DFT results

hybrid DFT (HSE06) run on oxygen vacancy in amorphous indium–gallium oxide (In:Ga atomic ratio 1:2), 180-atom model no. 4 (remark: a learned potential made the glass; not checked against measurements; corrected for the glass's own relaxation) finished: long-range migration barrier from the deepest site (charge +2) = 1.54 eV
DD-PBE0 run on amorphous indium magnesium oxide (In:Mg = 5:1 in atomic ratio) with interstitial hydrogen, 145-atom model no. 1 (remark: a learned potential made the glass; the activation energy is too high, to judge by measurements on In-Ga-Zn oxides) finished: long-range migration barrier from the deepest site (charge +1) = 1.33 eV
DD-PBE0 run on amorphous indium hafnium oxide (In:Hf = 5:1 in atomic ratio) with interstitial hydrogen, 155-atom model no. 2 (remark: a learned potential made the glass; the activation energy is too high, to judge by measurements on In-Ga-Zn oxides) finished: long-range migration barrier from the deepest site (charge +1) = 1.25 eV